Computed values

DFT-PBE predicts that ordered Ge0.5Sn0.5O2 (Cmmm, orthorhombic) has a B0 of 195 GPa.

PET-OMat-S (machine-learned potential) gives Zr3Se4Te2 (C2/m) (at 1.5 GPa) a V/N of 27.0 Å^3/atom.

PET-OMAD-S (machine-learned potential) predicts that W4TaCN4 (P-6m2, hexagonal) (+1% (0001) biaxial strain) has a strain energy Es of 3.661 meV atom⁻¹ and a mean in-plane stress σ∥ (positive = tensile) of 5.658 GPa.

DFT-r2SCAN gives InCd3 (Pm-3m, cubic) (at the lattice parameters of Ag3In) a B0 of 145 GPa.

PET-OMat-S+D3(BJ) (machine-learned potential) gives ordered CdS0.25Se0.25Te0.5 (R3m, rhombohedral) a single-crystal elastic constant C44 of 11.45 GPa.

DFT-r2SCAN gives TaGeC2 (P3m1) a V/N of 13.0 Å^3/atom.

DFT-r2SCAN predicts that hcp osmium has an electronic density of states near the Fermi level (within about 0.2 eV) of 0.554 states/eV per atom and a mean carrier speed at the Fermi energy of 8.213 10⁵ m/s.

WC gives W4Nb (Fmmm, orthorhombic) an electronic density of states near the Fermi level (within about 0.2 eV) of 0.416 states/eV per atom.

DFT-PBEsol predicts that Cu5Ni2 (C2/m, monoclinic) has an electronic density of states near the Fermi level (within about 0.2 eV) of 0.590 states/eV per atom.

MACE-MPA-0 (machine-learned potential) predicts that TiMoRh3Co3 (P-4m2) has a heat of formation of -0.26 eV/atom.

DFT-PBE gives AlGaNSb (Pmm2, orthorhombic) a V/N of 19.0 Å^3/atom.

DFT-PBEsol predicts that Ti2W3Si4 (C2/m, monoclinic) has an electronic density of states near the Fermi level (within about 0.2 eV) of 0.545 states/eV per atom.

AM05 gives PbCuHfO4 (I4mm) a heat of formation of -1.85 eV/atom.

DFT-PBEsol gives Cd7Si (P4/mmm, tetragonal) (+0.5% uniaxial deformation along [001]) a V/N of 20.5 Å^3/atom.

SevenNet-0 (machine-learned potential) gives Co4HfZrSi4 (C2/m) a heat of formation of -0.81 eV/atom.

AM05 gives Fe3PtNi4 (R-3m) (+2.25% biaxial strain in the (0001) plane) an electronic density of states near the Fermi level (within about 0.2 eV) of 1.063 states/eV per atom, a spin polarisation near the Fermi level of -69.96 % and a largest atomic spin magnetic moment of 2.630 Bohr magnetons.